Computed values

Calculations on triclinic Tl₂SiSe₃ (P1̄) with r2SCAN+rVV10 yield a formation enthalpy of -0.55 eV/atom.

Calculations on orthorhombic Li₃BiS₃ (Pmn2₁) with r2SCAN+rVV10 yield a formation enthalpy of -1.10 eV/atom.

With DFT-r2SCAN, we obtain for HBO2 (Pc) a formation enthalpy of -1.95 eV/atom. Measurements on HBO2 (phase not stated) find a formation enthalpy of -794.25 kJ/mol (298.15 K).

Calculations on RbFeSe2 (I-4m2) with r2SCAN+rVV10 yield a formation enthalpy of -0.85 eV/atom.

Calculations on SbClF2 (Cm) with HSE06+D3 yield a formation enthalpy of -1.87 eV/atom.

Calculations on NaMgBi (P63mc) with r2SCAN+rVV10 yield a formation enthalpy of -0.49 eV/atom.

With DFT-r2SCAN, we obtain for orthorhombic NiGeS (Pmn2₁) a formation enthalpy of -0.42 eV/atom.

Calculations on cubic Ca₄Rh₆InP₆ (Im3̄m) with DFT-PBEsol yield a formation enthalpy of -0.96 eV/atom.